{"compound": "tetragonal Fr₂KCmF₆", "space_group": "I4/m", "method": "DFT (r2SCAN)", "heat of formation [eV atom⁻¹]": -3.44}
{"compound": "tetragonal NbO₆Ta₂", "space_group": "P4₂/mnm", "method": "DFT (r2SCAN)", "E(VB) − E(VB−1) in the spin channel of the valence-band maximum [eV]": 0.00}
{"compound": "tetragonal Cu₈O₇", "space_group": "I4̄m2", "method": "hybrid DFT (HSE06)", "calculated bandgap energy [eV]": 0.00}
{"compound": "monoclinic La₄NPTe₂", "space_group": "P2/m", "method": "r2SCAN+rVV10", "wavelength of the reflectance dip [nm]": 710, "reflectivity at the dip [%]": 19}
{"compound": "CsCo2S2", "space_group": "I4/mmm", "method": "hybrid DFT (HSE06)", "calculated bandgap energy [eV]": 0.00}
{"compound": "Cs3LiMn2Br9", "space_group": "P-3m1", "method": "r2SCAN+U+rVV10", "calculated bandgap energy [eV]": 0.00}
{"compound": "orthorhombic CrMo₆W₅", "space_group": "Immm", "method": "DFT (r2SCAN)", "Fermi-level DOS including spin-orbit effects [per eV per atom]": 0.48}
{"compound": "tetragonal Ge₄NbPt₃Y₂", "space_group": "P4̄m2", "method": "DFT (r2SCAN)", "4s orbital population per Ge atom (occupied states)": 1.4, "occupied Ge 4s band center relative to the Fermi level [eV]": -9.43, "4p orbital population per Ge atom (occupied states)": 2.9, "occupied Ge 4p band center relative to the Fermi level [eV]": -3.92}